Q: What does TM give for ScZrTaO$_6$ in P4$_2$nm?
A: The electron effective mass is 1.39 m_e.

Task: estimate the PBEsol result for Pb3SSeTe in P21/m.
Answer: electron effective mass 0.26 m_e

Q: What does r2SCAN+rVV10 give for Sn$_2$Ge$_2$STe$_3$ in Pm?
A: The electron effective mass is 0.18 m_e.

Task: estimate the PBEsol result for RbZnInAs$_2$ in C2/m.
Answer: electron effective mass 0.09 m_e